Calculated properties

Ba$_{2}$I$_{2}$O in Ibam, No. 72 by PBE (remark: doubtful) → hole effective mass (harmonic mean over directions) 1.016 m0
BST50 in P4mm, No. 99, +1.6% [110] uniaxial strain, lateral dimensions fixed by PET-MAD-S 1.6+D3(BJ) (machine-learned potential) → elastic strain energy 3.145 meV per atom, tension-positive uniaxial stress 5.023 GPa
CaSe$_{6}$SrW$_{2}$ in P4/mmm, No. 123 by AM05 (remark: doubtful: it includes the strain energy of another functional's geometry) → E$_{f}$ -0.49 eV/atom
SiSn in Fmmm, No. 69, -3.6% (010) biaxial strain by PET-OMat-S (machine-learned potential) → mean atomic volume 28.0 Å³/atom